{"compound": "cubic LiCl(100) on a tetragonal CuAlS2(101) substrate, lattice match 2", "method": "r2SCAN+rVV10", "work of separation [J/m²]": 0.281, "shortest distance across [Å]": 2.28, "interface dipole [eV]": -1.07}